Crystal & System & Theory & Internuclear distance of the carbon-nitrogen bond [Å] & Carbon–carbon bond length [Å] & Height relative to the topmost heavy atom of the surface before adsorption [Å] \\
\hline
Ru(0001), with a full layer of H in fcc hollows & C atom (in a molecule with no bond to the surface; bonded to N and 2 C) of intact adsorbed aniline, coverage 0.99 per nm² & r²SCAN+rVV10 & 1.37 & 1.40 & 3.5 \\